First-principles data

| crystal | case | theory | remark | adsorption energy before reaction (negative if bound) [eV] | reaction energy (from the separated reactants to the product) [eV] |
|---|---|---|---|---|---|
| otherwise H-covered Si(110) | reaction GeH4(g) → GeH3* + H* (dissociative adsorption) at two bonded surface atoms (bare Si and bare Si), 1.25 nm² cell | HSE06-D3(BJ)//r2SCAN+rVV10 with a ωB97M-V cluster correction | not checked against measurements | -0.42 | -2.53 |